First-principles data

Calculations on the gas-phase dissociative electron attachment e⁻ + SiCl3(NHtBu) → SiCl2(NHtBu)⁻ + Cl with PBE0-D3(BJ)//ωB97X-D3(BJ) (remark: not checked against measurements) yield a 0 K thermochemical threshold energy of 2.55 eV. With r2SCAN+rVV10, we obtain for a C atom (in CH4Al; bonded to 3 H and Al) of reacted AlMe (turned into CH4Al (with H from the slab, on O)) on α-Al2O3 (0001) (hydroxylated, bridging OH: 15.3 nm⁻²) (coverage 0.73 per nm²) (remark: other products may be lower) a distance from C to its nearest bonded H neighbour of 1.09 Å, a d_max(C–H) of 1.10 Å, a bond length d(C-Al) of 1.97 Å and a height relative to the topmost heavy atom of the surface before adsorption of 2.7 Å. With r2SCAN-D4//ωB97X-D3(BJ), we obtain for the polar dissociation of an isolated CH2ClCH2Cl molecule to CH2ClCHCl⁺ and H⁻ by electron impact (parent molecule: 1,2-dichloroethane) (remark: not checked against measurements) a 0 K thermochemical threshold energy of 11.40 eV. Calculations on gaseous OsOF4⁻ (doublet, anion of: tetrafluorooxoosmium) with ωB97X-D3(BJ) yield a minimum Hirshfeld spin population on any F atom of 0.00 and a maximum Hirshfeld N_α − N_β on one F atom of 0.04. With PBE0-D3(BJ)//ωB97X-D3(BJ), we obtain for the gas-phase metathesis of TiI4 with SiH3N(CH3)2 to form Ti(N(CH3)2)I3 and SiH3I (remark: not checked against measurements) an enthalpy of reaction at 298 K of -10.9 kJ mol⁻¹. Calculations on the reaction Zr(py)* + pyridine(g) → Zr(py)2* (py = pyridine) at a top Zr atom (originally bonded to 6 F) on β-ZrF4 (100) surface (1.54 nm² cell) with rev-vdW-DF2//r2SCAN+rVV10 (remark: not checked against measurements; a state may be metastable) yield an energy of reaction for ligand uptake of -0.87 eV. Calculations on slip by [10-1] on (101) in SnO2 in P42/mnm (between atomic planes 1.03 Å apart) with r2SCAN meta-GGA (remark: not checked against measurements) yield an unstable stacking fault energy γ_usf with in-plane relaxation also allowed of 3163 mJ/m² and a normalized displacement at the GSFE curve maximum, with sideways relaxation also allowed of 0.31. Calculations on tetragonal (P42/nmc) HfO2 with Si on 6.25% of the cation sites, with the dopants filling adjacent cation planes in turn, normal to the polar phase's b axis (stress-free, Hf30Si2O64 cell) with r2SCAN+rVV10 (remark: this method missed its lab check) yield a relative energy with respect to the ferroelectric Pca2_1 phase of -34.9 meV per formula unit. With r2SCAN+rVV10, we obtain for wurtzite GaN doped with 25% Sc on the cation sites ((0001) film at +3% biaxial strain, one quasi-random Ga36Sc12N48 cell) a crystal density of 5.204 g cm⁻³, an effective polar phonon frequency (⊥ c) of 506 1/cm and an effective polar-mode frequency along the c-axis of 431 1/cm. Calculations on the Ni interstitial (Ni_{i}) in rutile titanium dioxide in P4_2/mnm (with the pure elements as reservoirs) with HSE06 hybrid DFT (remark: a lower state may be missing; a hybrid suits this metal reservoir poorly; not checked against measurements) yield an E_form (E_F at midgap) of -1.46 eV, a defect charge state q (E_F at midgap) of 2 e, a charge-state +4 formation energy (E_F at the VB maximum) of -7.14 eV, a charge-state +3 formation energy (E_F at the VB maximum) of -6.32 eV, a charge-state +2 formation energy (E_F at the VB maximum) of -4.87 eV and a charge-state 0 formation energy (E_F at the VB maximum) of 1.89 eV. With RPBE//r2SCAN+rVV10, we obtain for the ligand transfer O* + Htfac → O-H* + tfac* (tfac = trifluoroacetylacetonate), which hands tfac to a top Zn atom (originally bonded to 3 O) on bare wurtzite ZnO(10-10) (1.34 nm² cell) (remark: not checked against measurements; a higher saddle may lie on the way; a lower path may exist; the saddle covers only a later part of the step; the saddle may be that of another motion) a reaction barrier with respect to the path's starting point of 0.07 eV, an apparent activation barrier relative to the separated reactants of -0.04 eV and an overall activation energy, taken as the largest climb from any state to a later one of 0.22 eV. Calculations on the reaction O-H* + Ru(tmm)(CO)3 → O-Ru(CO)3(tmm·H)* (Ru(tmm)(CO)3 = tricarbonyl(trimethylenemethane)ruthenium) at a full inhibitor layer of 1,3-dimethylimidazol-2-ylidene (bound by IMe + H* → C5H9N2*; 0.7 per nm²) on amorphous SiO2 with 4.1 OH/nm² (1.45 nm² cell, gas at 10 Pa) with transition-state theory on optB88-vdW//r2SCAN+rVV10 (remark: not checked against measurements; one patch of a glass that a learned potential made; the product can fall back, so it assumes a further step that takes 1 s; the slab has a lower form; with estimated vibrations) yield a log10 of the net rate per site in s⁻¹ at 150 °C, for this reaction in the absence of competing ones of -7.1, a log10 of the net rate per site in s⁻¹ at 250 °C, for this reaction in the absence of competing ones of -8.5 and a log10 of the net rate per site in s⁻¹ at 350 °C, for this reaction in the absence of competing ones of -9.4. Calculations on a Cl atom (bonded to Ta, and to Ir of the surface; one of 4 alike) of intact adsorbed TaCl5 on bare (111)-oriented iridium surface (coverage 0.98 per nm²) with r2SCAN on r2SCAN+rVV10 geometries yield a ground-state q_Bader(Cl) of -0.46 e, a final-state Bader charge of Cl, including the core-hole charge of 0.00 e, a gain in QTAIM electron population of the adsorbate due to the core hole (exaggerates the charge transfer) of 0.67 and a range (max − min) of Cl 2p3/2 shifts over like atoms in the initial-state approximation of 0.30 eV. Calculations on SiH4 adsorbed on Ni/Si-terminated NiSi(010) (axes b < a < c) with rev-vdW-DF2 (remark: this method missed its lab check on binding energies; some starts fell apart, so it may be short-lived) yield a ΔG_ads (harmonic approximation, 200 °C, 10 Pa) of 0.34 eV, a ΔG_ads (harmonic approximation, 300 °C, 10 Pa) of 0.57 eV and a ΔG_ads (harmonic approximation, 400 °C, 10 Pa) of 0.81 eV. With r2SCAN+rVV10 with spin–orbit coupling, we obtain for free-standing monolayer MoS2 (2H) under 2% biaxial tension (remark: such values missed their lab check) an absolute VBM energy (vacuum level = 0) of -6.01 eV. Calculations on (2,4-dimethylpentadienyl)(ethylcyclopentadienyl)ruthenium adsorbed on a full inhibitor layer of ethanol (bound by EtOH → C2H5O* + ½ H2; 6.7 per nm²), less one molecule per cell, on bare TiN(100) (1.78 nm² cell) with rev-vdW-DF2//r2SCAN+rVV10 (remark: not checked against measurements) yield an energy of molecular adsorption, with negative values meaning bound of -0.61 eV. Calculations on the gas-phase abstraction Co(tmeda)Cl2 + H → Co(tmeda)Cl + HCl (tmeda: tetramethylethylenediamine) with PW6B95-D3(BJ)//ωB97X-D3(BJ) (remark: the same calculation in ωB97M-V missed its lab check on activation energies; the saddle lies below the separated products) yield an enthalpy of activation at 298 K (triplet pathway, from separated reactants) of -53.7 kJ mol⁻¹. With LDA on r2SCAN geometries, we obtain for shear displacement of 1/2[1-10] across the (111) slip plane in germanium in Fd-3m (in the glide set) (remark: not checked against measurements) a γ_us (normal relaxation only) of 3428 mJ/m². Calculations on the gas-phase dissociative electron attachment e⁻ + MeCp → C5H4 (SMILES [C]1C=CC=C1) + CH3⁻ (parent molecule: methylcyclopentadienyl radical) with ωB97M-V//ωB97X-D3(BJ) (remark: not checked against measurements) yield a 0 K thermochemical threshold energy of 4.49 eV. With DD-RSH-CAM, we obtain for a substitutional Cd impurity at the In site (Cd_{In}) in InAl7N8 (indium aluminum nitride) in Cm (an ordered alloy) (remark: a lower state may be missing; a further charge may be stable; this method missed its lab check) a most positive stable charge of 2 e and a lowest charge state that is stable of -1 e. With LAK on r2SCAN geometries, we obtain for an O atom (bonded to 3 Zn; to 4 Zn without the defect; 3.42 Å from the defect) at interstitial H (charge -1; as H on metal; nearest metals Zn at 1.7 Å, Zn at 1.9 Å, In at 2.5 Å, Zn at 2.6 Å and Zn at 2.7 Å) in amorphous In-Zn oxide (In:Zn = 1:5) (remark: such values missed their lab check; a learned potential made the glass; usually not the lowest form at this charge; the sign means little, as η is near 1) a ¹⁷O C_Q of 3.22 MHz. Calculations on N on the Ga site (N_{Ga}) in wurtzite gallium nitride (net spin 1 μB at charge +1 and 0 μB at charge 0) with HISS (remark: the carrier moves to other atoms on the way, and a lower barrier may exist; such barriers missed their lab check, and real ones can be far lower) yield a Marcus hole-capture barrier, q = 0 of 0.73 eV. With PBEsol on r2SCAN geometries, we obtain for a single Ca impurity atom in a bond-switched amorphous SiO2 network at ordinary density (mean over cells' lowest sites) (remark: not checked against measurements; the glass is a bond-switching model) a transition level ε(+2/0) measured from the VBM of 3.40 eV. Calculations on B on Ge's site next to a vacancy of Si in zinc-blende SiGe in F-43m (an ordered alloy, net spin 2 μB at charge -1 and 1 μB at charge -2) with DD-r2SCAN (remark: the spin is unsure; the pair isn't bound at some charges; such values missed their lab check) yield an emission FWHM at 0 K for hole capture in charge state -2 of 0.11 eV.